Simulation summary

With ωB97M-V//ωB97X-D3(BJ), we obtain for the gas-phase dissociation SeMe(OSiMe3)⁻ → SeMe⁻ + OSiMe3 (remark: not checked against measurements) a 0 K dissociation energy of 1.83 eV.

With ωB97M-V//ωB97X-D3(BJ), we obtain for the gas-phase dissociation SeMe(OtBu)⁺ → Se(OtBu)⁺ + CH3 (remark: not checked against measurements) a 0 K dissociation energy of 3.02 eV.

Calculations on the gas-phase dissociation Ni(dmae)2⁺ → Ni(dmae)⁺ + dmae (dmae: 2-dimethylaminoethoxo) with ωB97M-V//ωB97X-D3(BJ) (remark: not checked against measurements) yield a 0 K dissociation energy of 4.48 eV.

With ωB97M-V//ωB97X-D3(BJ), we obtain for the gas-phase dissociation SbCl2(OSiMe3)⁺ → SbCl(OSiMe3)⁺ + Cl (remark: not checked against measurements) a 0 K dissociation energy of 1.78 eV.

Calculations on the gas-phase dissociation Cu(nacnac)(PF3)⁺ → Cu(nacnac) + PF3⁺ (nacnac: N,N'-dimethyl-2,4-pentanediiminato) with ωB97M-V//ωB97X-D3(BJ) (remark: not checked against measurements) yield a 0 K dissociation energy of 5.92 eV.

With ωB97M-V//ωB97X-D3(BJ), we obtain for the gas-phase dissociation SeH(NEt2)⁺ → SeH + NEt2⁺ (rearranged) (remark: not checked against measurements; the ion is at best metastable) a 0 K dissociation energy of -0.45 eV.

Calculations on the gas-phase dissociation FeCpMe(CO)2⁺ → FeMe(CO)2⁺ + Cp with ωB97M-V//ωB97X-D3(BJ) (remark: not checked against measurements; a ground state's spin is unsure) yield a 0 K dissociation energy of 3.20 eV.

With ωB97M-V//ωB97X-D3(BJ), we obtain for the gas-phase dissociation NiMe2(cod)⁺ (rearranged) → NiMe2⁺ + cod (cod: 1,5-cyclooctadiene) (remark: not checked against measurements) a 0 K dissociation energy of 4.13 eV.

Calculations on the gas-phase dissociation Hf(NMe2)2⁺ → Hf(NMe2) + NMe2⁺ (rearranged) with ωB97M-V//ωB97X-D3(BJ) (remark: not checked against measurements) yield a 0 K dissociation energy of 3.77 eV.

Calculations on the gas-phase dissociation SeMe(NEt2)⁺ → SeMe⁺ + NEt2 with ωB97M-V//ωB97X-D3(BJ) (remark: not checked against measurements; the ion is at best metastable) yield a 0 K dissociation energy of 3.65 eV.

With ωB97M-V//ωB97X-D3(BJ), we obtain for the gas-phase dissociation Sn(SMe)4⁺ → Sn(SMe)3 + SMe⁺ (rearranged) (remark: not checked against measurements) a 0 K dissociation energy of 2.45 eV.

Calculations on the gas-phase dissociation Ni(vtms)(CO)3⁺ → Ni(vtms)(CO)2⁺ + CO (vtms: vinyltrimethylsilane) with ωB97M-V//ωB97X-D3(BJ) (remark: not checked against measurements; far from the other functionals; the double hybrid and the other functionals disagree) yield a 0 K dissociation energy of 0.63 eV.

Calculations on the gas-phase dissociation Mo(CO)5(py)⁺ → Mo(CO)5⁺ + pyridine (py: pyridine) with ωB97M-V//ωB97X-D3(BJ) (remark: not checked against measurements; far from the other functionals) yield a 0 K dissociation energy of 2.35 eV.

With ωB97M-V//ωB97X-D3(BJ), we obtain for the gas-phase dissociation NbF4(NEtMe)⁺ → NbF3(NEtMe)⁺ + F (remark: not checked against measurements; the ion is at best metastable) a 0 K dissociation energy of 3.37 eV.

With ωB97M-V//ωB97X-D3(BJ), we obtain for the gas-phase dissociation Nb(iPr)F4⁻ → NbF4⁻ + iPr (remark: not checked against measurements) a 0 K dissociation energy of 2.06 eV.

With ωB97M-V//ωB97X-D3(BJ), we obtain for the gas-phase dissociation CrO2(NEtMe)2⁻ → CrO(NEtMe)2 + O⁻ (remark: not checked against measurements; the double hybrid and the other functionals disagree) a 0 K dissociation energy of 5.31 eV.